DFT results

At the DFT (r2SCAN) level, an N vacancy in the near-interface region of Si₃N₄ on polar-face Al₀.₂₅Ga₀.₇₅N (1.8 Å into the amorphous Si3N4 from interface 2, the N face, (000-1), of Al0.25Ga0.75N against Si3N4, at a site bonded to 3 Si) (remark: one site in one model; one charge is only metastable; the glass itself may hold the carrier; the same calculation in HSE06 missed its lab check) shows a transition level above valence band of Al0.25Ga0.75N (+3/+2) of 0.61 eV. According to TASK, O-vacancy defect near the interface between Al₂O₃ and Al₀.₂₅Ga₀.₇₅N(0001) (0.8 Å into the amorphous Al2O3 from interface 1, the Ga face, (0001), of Al0.25Ga0.75N against Al2O3) (remark: one site in one model; a nearby site is lower; a lower state of another sort isn't counted; a lower structure may be missing; the same calculation in HSE06 missed its lab check) has a transition level above valence band of Al0.25Ga0.75N (+2/0) of 1.86 eV. According to DFT (r2SCAN), a Ga dangling bond (backed by three N) with Si in place of the Ga near the interface of SiO2 on the polar faces of Al0.25Ga0.75N (0.6 Å into the Al0.25Ga0.75N from interface 1, the metal face, (0001), of Al0.25Ga0.75N against SiO2) (remark: one site in one model; the same calculation in HSE06 missed its lab check) has a transition level above valence band of Al0.25Ga0.75N (+1/0) of 2.38 eV.